Calculated properties

- CsCl-type TiRu: r2SCAN phonon-limited resistivity at 300 K along the best direction in r2SCAN 5.21 μΩ cm, ratio of the highest to the lowest resistivity by direction in r2SCAN 1, phonon-limited resistivity at 77 K by Ziman's formula in r2SCAN 0.47 μΩ cm, rise of the phonon-limited resistivity with temperature at 300 K 0.398 % per K, Drude lifetime of the electrons at 300 K in r2SCAN 42.0 fs, plasma energy in r2SCAN 4.73 eV